an O vacancy near the interface of amorphous ZrO2 on amorphous Al2O3, 3.1 Å into the amorphous Al2O3 from interface 2, at a site bonded to 3 Al; HSE06 hybrid DFT (remark: one site in one model; shallow levels aren't counted; the defect moves or rebonds away from this site; a lower structure may be missing); equilibrium charge state for EF = E_VBM of a-ZrO₂ 2 e; stable charge state with the Fermi level at the conduction band minimum of a-ZrO₂ 0.00 e